binary-encounter-Bethe (BEB) theory on Hartree-Fock orbitals with an ωB97M-V threshold run on gaseous Ph, name: phenyl radical (remark: not checked against measurements) finished: electron-impact ionisation rate coefficient for Maxwellian electrons at kT = 2 eV = 4.1e-16 m³/s, electron-impact ionisation rate coefficient for Maxwellian electrons at kT = 3 eV = 2.9e-15 m³/s, electron-impact ionisation rate coefficient for Maxwellian electrons at kT = 5 eV = 1.7e-14 m³/s, electron-impact ionisation rate coefficient for Maxwellian electrons at kT = 10 eV = 8.5e-14 m³/s
r2SCAN+rVV10//rev-vdW-DF2 run on AlH3I adsorbed on Al-terminated γ-TiAl(110) (remark: the same calculation in rev-vdW-DF2 missed its lab check; a bond is so stretched that an adsorbate may be little more than its pieces; the slab's lower magnetic state isn't used) finished: E_form (ref. Al(s), HI(g), H₂(g)) = -2.80 eV
r2SCAN + Landauer transport run on substitutional Cu (Si site) at the (110) twin boundary of NiSi in the MnP structure, solute coverage 1.47 atoms/nm² (remark: this method missed its lab check on pure metals' clean boundaries; may not be converged) finished: impurity-induced excess boundary resistance (resistance × area) = 0.080 fΩ m², resistance-area product = 1.25 fΩ m², mean probability of electron backscattering at the interface = 43.0 %, Landauer–Büttiker conductance per unit area = 0.3449 ×10¹⁵ S/m²
r2SCAN run on c-Si, interstitial Al atom, lowest-energy configuration for each charge state (remark: one charge would lose its carrier to a band) finished: (+1/+2) level relative to the valence band maximum = -0.04 eV, pressure coefficient of ε(+2/+1) − EV = -2 meV/GPa, pressure dependence of the (+2/+1) level depth below EC, d(EC − ET)/dP = -16 meV/GPa [experiment: Si (Fd-3m): defect level above the valence band 0.17 eV (for Al, interstitial Al, double donor, second donor level (+/++))]
PBEsol run on C diffusion along the Σ5 (001) twist grain boundary in fcc Rh (remark: the same calculation in r2SCAN missed its lab check; may depend on the cell's width) finished: diffusion activation energy along [-130], including any defect formation = 1.15 eV, minimum activation energy over directions, referenced to bulk diffusion = -0.67 eV, activation energy in the easiest direction minus the bulk value, plus the segregation energy = -1.30 eV
RPBE-D3//r2SCAN+rVV10 run on atomic S adsorbed on α-quartz SiO2(0001) with 9.7 geminal silanols per nm², coverage of 0.70 nm⁻² (remark: the same calculation in r2SCAN+rVV10 missed its lab check; at best metastable, as a reacted form is lower in r2SCAN+rVV10) finished: adsorption energy E_ads (negative = exothermic) = -0.36 eV
r2SCAN run on cubic CoSi₂ (Fm-3m), substitutional Fe impurity at the Si site finished: ΔV_rel, 192-site supercell = 1.1 Å^3, shortest defect–Co distance = 2.29 Å, QTAIM charge of the Fe defect atom = 0.48 e, Fe defect site moment along the supercell's total magnetic moment = 2.53 Bohr magnetons
harmonic transition-state theory on rev-vdW-DF2 run on Al(C₂H₅)₃* → Al(C₂H₅)₂* + C₂H₅* on Al/Rh-terminated RhAl(110) (remark: this method missed its lab check on barriers) finished: log₁₀ of the forward rate constant kf (s⁻¹) at 200 °C = 10.1, log₁₀ of the forward rate constant kf (s⁻¹) at 300 °C = 10.5, log₁₀ of the forward rate constant kf (s⁻¹) at 400 °C = 10.8, log10 of the reverse rate constant in s⁻¹ at 300 °C, per site at unit coverages = 8.5, log10 of the reactive uptake coefficient per gas-surface collision at T = 300 °C = 0.0
r2SCAN+rVV10 run on bilayer of α-In2Se3-type Ga2S3 (fourfold side down) on α-In2Se3-type Ga2S3 (fourfold side up) in AcBbA CbBaC stacking, stacking notation starts at the bottom, capitals mark anions (remark: not checked against measurements) finished: valence band maximum at 0.31 of the way from Γ to M relative to the upper vacuum level = -7.157 eV, layer 1 contribution to the VBM (layers counted from the bottom) = 50 %, layer 2 contribution to the VBM (layers counted from the bottom) = 50 %, E_CBM at M w.r.t. the vacuum above the top surface = -5.088 eV, wavefunction weight on layer 1 from the bottom at the conduction band edge Ec = 50 %, wavefunction weight on layer 2 from the bottom at the conduction band edge Ec = 50 %
HSE06-D3(BJ)//r2SCAN+rVV10 run on fluorinated monoclinic ZrO2(-111), with 18.0 F per nm², reaction Zr* + 4 F* + 2 Ga(NMe2)3(g) → Zr vacancy + ZrF2(NMe2)2(g) + 2 GaF(NMe2)2(g) at a top Zr atom (originally bonded to already come out onto the surface, 6.4 Å from its site, and has 6 F), in a rebuilt form of the surface, 1.33 nm² cell (remark: r2SCAN+rVV10 missed its lab check on which materials etch; the surface has many rebuilt forms, and lower ones may exist; the surface is metastable, as it has a lower form) finished: energy change of the overall reaction per etched atom = 3.28 eV
HSE06 on r2SCAN+rVV10 geometries run on rutile TiO₂ supercell (8 formula units) containing 1 oxygen vacancy and 2 Ga substituting for Ti, epitaxial (110) film at a biaxial strain of +2%, most stable of the arrangements tested, P1 structure (remark: not checked against measurements; for one orientation of the dopants) finished: computed bandgap energy = 3.7 eV
PBEsol run on perovskite SrTiO3 with 4 Ca for Sr in 8 formula units, one quasi-random cell, (001) film clamped to the lattice of SrVO3, space group Pm, pseudocubic axes a ≤ b (remark: the same calculation in PBEsol on the r2SCAN+rVV10 structure missed its lab check; for one orientation of the dopants) finished: electronic contribution to the permittivity along a = 6.15, high-frequency relative permittivity ε∞ in the b direction = 6.19, optical dielectric constant along the c axis = 5.66
PBEsol on r2SCAN+rVV10 geometries run on perovskite SrTiO₃ with 1 Ti replaced by Sc and 1 O by F in a supercell of 8 formula units, minimum-energy configuration among those sampled, fully optimized, Cm symmetry, a ≤ b ≤ c in pseudocubic notation (remark: not checked against measurements) finished: avg. F Born effective charge (BEC, aa component) = -1.36 e, ⟨Z*bb⟩ of F = -1.36 e, mean F Born charge Z* parallel to the c axis = -2.39 e
r2SCAN run on an O vacancy with added 2 H near the interface of amorphous Al2O3 on amorphous InGa3Zn2O8, 0.7 Å into the amorphous Al2O3 from interface 1 (remark: one site in one model; the passivant doesn't stay bonded at the defect; this method missed its lab check) finished: O–H bond length in charge state +4 = 0.970 Å, harmonic O-H stretch wavenumber, charge state +4 = 3618 1/cm, anharmonic O-H stretch LVM frequency, charge state +4 = 3399 1/cm, harmonic O–D stretching frequency, charge state +4 = 2634 1/cm, anharmonic O-D stretch wavenumber at charge state +4 = 2517 1/cm
transition-state theory on r2SCAN+rVV10 run on bare Co(0001), reaction MoO2Cl2 → MoOCl2* + O* at a full inhibitor layer of acetylacetone (enol) (bound by Hacac → C5H7O2* + ½ H2; 2.7 per nm²), 1.47 nm² cell, gas at 10 Pa (remark: not checked against measurements; from a constrained structure, not a true saddle; the adsorbed precursor is ionized, so this holds only at about one per cell; the inhibitors move aside, over an unknown barrier; the product can fall back, so it assumes a further step that takes 1 s; the top may be a constrained point on the way into the layer; with estimated vibrations) finished: log10 of net reaction events per site per second at 250 °C, disregarding competing reactions = -2.1, log10 of net reaction events per site per second at 400 °C, disregarding competing reactions = -4.6, log10 of net reaction events per site per second at 550 °C, disregarding competing reactions = -6.2
HSE06 on r2SCAN geometries run on underdense amorphous InGaZnO₄ of density 5.24 g/cm³, In atom (bonded to 5 O; 3.13 Å from the defect) at an O vacancy holding one H (charge +1; as H on metal; the missing O was bonded to 2 In and 1 Ga; nearest metals In at 2.0 Å, Ga at 2.0 Å, In at 2.1 Å, Ga at 3.0 Å and In at 3.5 Å) (remark: such values missed their lab check, which had only other elements; a learned potential made the glass) finished: indium-115 quadrupolar coupling C_Q = -413 MHz